Simulation summary

## rhombohedral PtRu in No. 166, (0001)-oriented surface
PET-MAD, on structures that it relaxed and DFT didn't results
remark: on (0001), next to Pt
barrier to splitting gaseous H2 by a learned potential, which relaxed the structures: 0.03 eV
transition-state energy for splitting H2 by a learned potential, which relaxed the structures: 0.03 eV
energy of H2's fragments side by side by a learned potential, which relaxed the structures: -0.43 eV

## monoclinic PtMn2Zn36HgTe40 in No. 6, (010)-oriented surface
PET-MAD, on structures that it relaxed and DFT didn't results
remark: on the HgZn2PtTe4 side of (010), nearest to Pt
barrier to splitting gaseous H2 by a learned potential, which relaxed the structures: 0.38 eV
transition-state energy for splitting H2 by a learned potential, which relaxed the structures: 0.38 eV

## monoclinic Cu4Ni3CoV4 in No. 10, (001)-oriented surface
PET-MAD, on structures that it relaxed and DFT didn't results
remark: on (001), next to Cu
barrier to splitting gaseous H2 by a learned potential, which relaxed the structures: 0.38 eV
transition-state energy for splitting H2 by a learned potential, which relaxed the structures: 0.38 eV
energy of H2's fragments side by side by a learned potential, which relaxed the structures: -0.24 eV

## triclinic Zn44Ni35Ca in No. 2, (001)-oriented surface
PET-MAD, on structures that it relaxed and DFT didn't results
remark: on the second side of (001), next to Ca and Zn
barrier to splitting gaseous H2 by a learned potential, which relaxed the structures: 0.76 eV
transition-state energy for splitting H2 by a learned potential, which relaxed the structures: 0.76 eV
energy of H2's fragments side by side by a learned potential, which relaxed the structures: -0.52 eV

## NaTcO3 in Pnma, (100) surface
PET-MAD, on structures that it relaxed and DFT didn't results
remark: on (100), next to Na and O
barrier to splitting gaseous H2 by a learned potential, which relaxed the structures: 2.11 eV
transition-state energy for splitting H2 by a learned potential, which relaxed the structures: 2.11 eV

## KBa3Cu8S8 in C2/m, (221) surface
PET-MAD, on structures that it relaxed and DFT didn't results
remark: on (221), next to Cu and S
barrier to splitting gaseous H2 by a learned potential, which relaxed the structures: 1.29 eV
transition-state energy for splitting H2 by a learned potential, which relaxed the structures: 1.29 eV
energy of H2's fragments side by side by a learned potential, which relaxed the structures: 1.17 eV

## monoclinic V6CrMg2O12 in No. 9, (010)-oriented surface
PET-MAD, on structures that it relaxed and DFT didn't results
remark: on the second side of (010), next to Cr and V
barrier to splitting gaseous H2 by a learned potential, which relaxed the structures: 0.29 eV
barrier to splitting adsorbed H2 by a learned potential, which relaxed the structures: 1.30 eV
transition-state energy for splitting H2 by a learned potential, which relaxed the structures: 0.29 eV
energy of H2's fragments side by side by a learned potential, which relaxed the structures: -0.43 eV

## monoclinic CoGe in No. 12, (31-1)-oriented surface
PET-MAD, on structures that it relaxed and DFT didn't results
remark: on (31−1), with the saddle 0.43 eV below the gas
barrier to splitting gaseous H2 by a learned potential, which relaxed the structures: 0.00 eV

## BaAcSiO3N in Pnma, (101) surface
PET-MAD, on structures that it relaxed and DFT didn't results
remark: on (101), next to Ac and Ba
barrier to splitting gaseous H2 by a learned potential, which relaxed the structures: 0.04 eV
barrier to splitting adsorbed H2 by a learned potential, which relaxed the structures: 0.34 eV
transition-state energy for splitting H2 by a learned potential, which relaxed the structures: 0.04 eV

## rhombohedral MoSnO3 in No. 148, (0001)-oriented surface
PET-MAD, on structures that it relaxed and DFT didn't results
remark: on (0001), next to Sn
barrier to splitting gaseous H2 by a learned potential, which relaxed the structures: 1.64 eV
barrier to splitting adsorbed H2 by a learned potential, which relaxed the structures: 1.76 eV
transition-state energy for splitting H2 by a learned potential, which relaxed the structures: 1.64 eV
energy of H2's fragments side by side by a learned potential, which relaxed the structures: 1.22 eV